Simulation summary

trigonal ordered GaTe0.75S0.25 [P3m1, No. 156], As-for-Te substitution (AsTe) (site 3 of 3), doped with 16.7% arsenic by PBE+D3(BJ) → a-axis lattice constant 3.945 angstrom, unit-cell parameter c 15.96 angstrom, average distance from the dopant site to its 3 nearest neighbors 2.462 angstrom, ΔV_atom/V_atom -3.352 %
trigonal ZrMoCN (11-20) surface [P3m1, No. 156], 9.0 Å thick by AM05 → density of states N(E) averaged over approximately EF ± 0.2 eV 0.475 states/eV per atom
orthorhombic V3NbO10 [Amm2, No. 38] by PET-OMat-S (machine-learned potential) → V/N 15.5 Å³/atom
tetragonal Sr2MnO4 [I4/mmm, No. 139], neutral vacancy on the Sr sublattice (VSr), 28-site supercell, all Δμ = 0 relative to the elemental phases by WC (remark: doubtful: it includes the strain energy of another functional's geometry) → E_form 8.30 eV
orthorhombic ordered Ta0.5Nb0.5N [Imm2, No. 44], B-for-N substitution (BN) (next to 4 Nb and 2 Ta), doped with 12.5% boron by AM05 (remark: doubtful) → density of states N(E) averaged over approximately EF ± 0.4 eV 0.349 states/eV per atom
hexagonal Au2CdInSn [P-6m2, No. 187], Ag-for-In substitution (AgIn) (site 2 of 2), doped with 25% silver by DFT (PBEsol) → density of states N(E) averaged over approximately EF ± 0.4 eV 0.385 states/eV per atom
tetragonal ScBSe3 (100) surface [I-4m2, No. 119], 5.4 Å thick by DFT-LDA → density of states N(E) averaged over approximately EF ± 0.2 eV 0.512 states/eV per atom
rhombohedral ordered PbS0.25Se0.75 [R-3m, No. 166], Bi-for-Se substitution (BiSe) (site 1 of 2), substitution level 1/12 by DFT (PBEsol) → a-axis lattice constant 4.283 angstrom, unit-cell parameter c 42.13 angstrom, average distance from the dopant site to its 6 nearest neighbors 3.109 angstrom, ΔV_atom/V_atom 0.632 %
monoclinic ordered In0.25Ga0.75P [Cm, No. 8] by WC → harmonic mean of the directional hole effective masses 0.202 m0
AlBN2, two-dimensional crystal by MS2 → electron affinity (EA) 1.78 eV
tetragonal La2BiGaBr3 [P4/mmm, No. 123] by r2SCAN meta-GGA → formation energy -1.21 eV atom⁻¹
tetragonal RuFe2Ni [P4/mmm, No. 123] by DFT (PBE) → V/N 12.4 Å³/atom